Calculated properties

HSE06 gives a complex of a Sc substitutional on Hf and the H interstitial in HZO (HfZrO4) (Pc) (polar orthorhombic phase, Hf and Zr in alternate (001) planes, charge -1, spin 1/2, about C1 symmetry, nucleus: Zr with 7 O at 2.06 to 2.30 Å, with the most spin) (remark: hardly checked against measurements for such a metal; this charge is never the stable one; the orbital term is left out, and may be large; the isotropic part lacks core polarization) a ⁹¹Zr anisotropic hyperfine coupling constant b (A∥ = a + 2b) of -16.8 MHz.

DD-PBE0 on HSE06 geometries predicts that N on O's site next to Ti on Zr's site in monoclinic ZrO2 (P21/c) (charge +2, spin 1/2, on the O site with 3 Zr at a mean 2.09 Å, about C1 symmetry, nucleus: Zr with 6 O at 2.05 to 2.27 Å and 1 N at 2.37 Å, 2.37 Å from the atom with the most spin) (remark: hardly checked against measurements for such a metal; the isotropic part lacks core polarization) has a ⁹¹Zr anisotropic hyperfine coupling constant b (A∥ = a + 2b) of 0.36 MHz.